[PET-MAD-S 1.6+D3(BJ) (machine-learned potential)] CaMg5P4 [P-3m1]: bulk elastic modulus = 64 GPa
[PET-OMAD-S (machine-learned potential)] TiNb2Mo [No. 225], (110) surface, 9.1 Å thick film: γ_surf = 2.22 J/m2